Calculations on an inhibitor layer of pinacolborane (bound by HBpin → BC6H12O2* + ½ H2) on Ru (0001), bare (slab cell with a surface area of 1.57 nm²) with optB88-vdW//r2SCAN+rVV10 (remark: r2SCAN+rVV10 missed its lab check on layers' densities and losses) yield a saturation packing density, limited by available sites or by a loss of over 1.3 eV in energy gain relative to the first molecule of 2.5 molecules per nm².
Calculations on an inhibitor layer of (dimethylamino)trimethylsilane (bound by SiMe3(NMe2) + H* → SiC3H9* + C2H7N) on OH-terminated monoclinic HfO2(-111) (2.3 terminal and 2.3 bridging OH nm⁻²) (slab cell with a surface area of 1.31 nm²) with HSE06-D3(BJ)//r2SCAN+rVV10 (remark: r2SCAN+rVV10 missed its lab check on layers' densities and losses) yield a saturation packing density, limited by available sites or by a loss of over 0.5 eV in energy gain relative to the first molecule of 3.1 molecules per nm².